Task: estimate the hybrid DFT (HSE06) result for KGaCr2O8 (C2/m).
Answer: theoretical widest band gap in the vicinity of the Fermi level 3.873 eV and theoretical HOMO-LUMO energy gap ΔE_HL 3.873 eV

Task: estimate the DFT (r2SCAN) result for S incorporated on the P sublattice (S(P)) (site 4 of 5) in monoclinic In4Al4P5Sb3 (Pm, No. 6) (substituted fraction x = 1/10) (remark: doubtful).
Answer: energy of substitution 0.1 eV

Task: estimate the DFT (r2SCAN) result for the neutral B interstitial (B(i)) in tetragonal Ta2CrPd9 (P4/mmm, No. 123) (relative to the pure elements, supercell of 24 atoms).
Answer: energy of formation 1.4 eV

Task: estimate the HISS result for the (11-20) surface plane of rhombohedral In3Ga2As2Sb3 (R3m, No. 160) (film thickness 4.4 Å).
Answer: valence band maximum below the vacuum level 5.5 eV

Q: What does DFT (PBEsol) give for rhombohedral GaAl4AsSb4 (R3m, No. 160)?
A: The C44 is 26.30 GPa, the Poisson's ratio (Voigt–Reuss–Hill average) is 0.276, the theoretical Vickers hardness (H_v, empirical model) is 4.378 GPa, the longitudinal wave velocity of the polycrystalline aggregate is 4.615 km/s, the transverse wave speed c_T in a polycrystalline solid is 2.566 km/s and the Debye characteristic temperature from elastic data is 280.6 K.

Q: What does DFT (PBEsol) give for a slab cut parallel to the (10-10) plane of YPt2Ga (thickness t ≈ 11 Å (ordered-cell indices), Pd substitution at the outermost Pt sites)?
A: The DOS within ~0.2 eV of E_F is 0.543 states/eV per atom.

Q: What does hybrid DFT (HSE06) give for a slab cut parallel to the (100) plane of iridium monoboride (IrB) (about 8 Å thick, with platinum in place of the outermost iridium)?
A: The theoretical energy gap is 0.0 eV.

Q: What does DFT (PBEsol) give for orthorhombic FrCuO (Cmcm, No. 63)?
A: The lowest Γ-point phonon frequency excluding acoustic modes (imaginary reported as negative) is 34.09 cm⁻¹.